First-principles data

G₀W₀@r2SCAN predicts that coesite (SiO2) has a calculated smallest direct gap from G0W0 with spin-orbit coupling of 9.75 eV and a calculated G₀W₀+SOC gap difference Eg(direct) − Eg(fundamental) of 0.21 eV.

r2SCAN+rVV10 with HSE06 band edges predicts that an Y3Ge4(001) [Cmcm]/strontium sulfide (100) [Fm-3m] stack (remark: this method failed a lab check: a barrier's change between two metals on one substrate) has a Schottky barrier height for electrons of 0.277 eV and a Schottky barrier height for holes of 3.14 eV.

r2SCAN+rVV10 gives P-3m1 Ta2C(0001) on P63mc GaN(0001)B, fit 3 (remark: this method failed a lab check: work of separation) a work of separation per unit area of 4.51 J m-2.

r2SCAN+rVV10 with HSE06 band edges gives F-43m BeTe(110) on F-43m CdS(110) an Ev(BeTe) - Ev(CdS) of 1.22 eV and an Ec(BeTe) - Ec(CdS) of 1.50 eV.

r2SCAN meta-GGA predicts that KC9 (space group P-62m) has a mean atomic volume of 12.9 Å³ per atom.

r2SCAN+rVV10 predicts that InS (space group Fm-3m) has a formation energy of -0.56 eV per atom. As measured, InS (Pnnm) has a formation enthalpy of -138.1 kJ/mol (298.15 K).

r2SCAN+rVV10 predicts that Pbcn Mo2C(101) on P-31m Li2ZrF6(10-11) (remark: this method failed a lab check: work of separation) has a work of separation per unit area of 0.593 J m-2.

r2SCAN+rVV10 gives indium(110) [I4/mmm] on scandium tantalate (110) [P2/c], coincidence cell 2 a shortest distance across the interface of 2.33 Å and a dipole potential step across the interface of 0.286 eV.

r2SCAN+rVV10 gives potassium(100) [Im-3m] on NdCd(100) [Pm-3m], coincidence cell 3 a work of separation per unit area of 0.867 J m-2, a shortest distance across the interface of 3.54 Å and a work function difference (K minus NdCd) of -1.84 eV.

r2SCAN+rVV10 predicts that niobium diselenide (0001) [P63/mmc] on scandium trialuminide (111) [Pm-3m] has a work of separation per unit area of 1.63 J m-2, a shortest distance across the interface of 2.53 Å and a work function difference (NbSe2 minus ScAl3) of 1.32 eV.

r2SCAN+rVV10 with HSE06 band edges gives the magnesium telluride (10-10) [P63mc]/cesium lead bromide (010) [Pnma] heterojunction an Ev(MgTe) - Ev(CsPbBr3) of -0.0466 eV and an Ec(MgTe) - Ec(CsPbBr3) of 1.40 eV.

r2SCAN+rVV10 with HSE06 band edges predicts that a cobalt(100) [Fm-3m]/boron suboxide (01-12) [R-3m] stack (remark: this method failed a lab check: a barrier's change between two metals on one substrate) has a Schottky barrier height for electrons of 1.22 eV and a Schottky barrier height for holes of 1.58 eV.

r2SCAN+rVV10 predicts that titanium(0001) [P63/mmc] on Cu3AsS4(110) [Pmn21] has a shortest distance across the interface of 2.31 Å and a dipole potential step across the interface of -0.309 eV.

r2SCAN meta-GGA gives BiMgZnInO6 (space group R3) a formation energy of -1.71 eV per atom.

r2SCAN+rVV10 with HSE06 band edges predicts that the zinc telluride (100) [F-43m]/barium hexafluorosilicate (11-20) [R-3m] heterojunction has an Ev(ZnTe) - Ev(BaSiF6) of 5.99 eV and an Ec(ZnTe) - Ec(BaSiF6) of -2.30 eV.

r2SCAN+rVV10 gives bismuth telluride (0001) [R-3m] on antimony telluride (0001) [R-3m] a work of separation per unit area of 0.322 J m-2, a shortest distance across the interface of 3.94 Å and a dipole potential step across the interface of -0.00526 eV.

r2SCAN+rVV10 gives Ru5Si3(110) [Pbam] on La2GeI2(0001) [R-3m] (remark: this method failed a lab check: work of separation) a work of separation per unit area of 0.736 J m-2.

r2SCAN+rVV10 gives tantalum(100) [Im-3m] on barium telluride (100) [Fm-3m] (remark: this method failed a lab check: work of separation) a work of separation per unit area of 0.997 J m-2.

r2SCAN+rVV10 with HSE06 band edges predicts that the calcium telluride (100) [Fm-3m]/beryllium selenide (100) [F-43m] heterojunction has an Ev(CaTe) - Ev(BeSe) of 0.111 eV and an Ec(CaTe) - Ec(BeSe) of -1.20 eV.

r2SCAN+rVV10 gives PtSeTe on WS2 an interface binding energy of 15.8 meV Å⁻², an interlayer separation of 3.63 Å and an interlayer dipole step of -0.0796 eV.

r2SCAN meta-GGA predicts that Re on GaAs(110) has an interfacial energy of 1.73 J m-2.

r2SCAN+rVV10 gives bismuth oxyiodide (001) [P4/nmm] on thorium oxytelluride (001) [P4/nmm] a work of separation per unit area of 0.336 J m-2, a shortest distance across the interface of 4.06 Å and a dipole potential step across the interface of -0.147 eV.

r2SCAN+rVV10 predicts that lanthanum yttrium oxide (100) [Pnma] on silver aluminum sulfide (101) [I-42d] has a work of separation per unit area of 1.60 J m-2, a shortest distance across the interface of 1.73 Å and a dipole potential step across the interface of -2.00 eV.

r2SCAN with hybrid band edges gives Al2Be2O5 on a gallium nitride substrate (remark: a learned potential made the glass) a valence-band offset ΔEv (hole barrier) of 1.73 eV.